{"compound": "wurtzite aluminum nitride", "system": "germanium–magnesium complex (GeAl–MgAl), charge +1, spin 1/2, about Cs symmetry", "method": "r2SCAN on HSE06 geometries", "total spin population on the Al atoms [electrons]": -0.01, "total spin population on the Ge atoms [electrons]": 0.00, "total spin population on the Mg atoms [electrons]": 0.02, "total spin population on the N atoms [electrons]": 0.98}
{"compound": "α-Al2O3", "space_group": "R-3c", "system": "C on O's site next to Ga on Al's site, charge 0, spin 1, about C1 symmetry", "method": "PBEsol on HSE06 geometries", "total spin population on the Al atoms [electrons]": 0.18, "total spin population on the C atoms [electrons]": 1.34, "total spin population on the Ga atoms [electrons]": 0.03, "total spin population on the O atoms [electrons]": 0.46}